{"compound": "Ru₃Ti", "space_group": "Pm3̄m, no. 221", "method": "PET-OMat-S (machine-learned potential)", "bulk elastic modulus [GPa]": 221}
{"compound": "ZrTeS₄", "space_group": "P2/m, no. 10", "method": "r2SCAN+D3(BJ)", "bulk elastic modulus [GPa]": 35}
{"compound": "BaPdCl6", "space_group": "R-3m", "method": "PET-OMat-S+D3(BJ) (machine-learned potential)", "bulk elastic modulus [GPa]": 27}
{"compound": "Pt₃Fe₂Mn₅", "space_group": "P4/mmm, no. 123", "method": "PET-OMat-S (machine-learned potential)", "remark": "doubtful: it relaxed to a cell whose proportions differ from the given one's by over 8%", "bulk elastic modulus [GPa]": 119}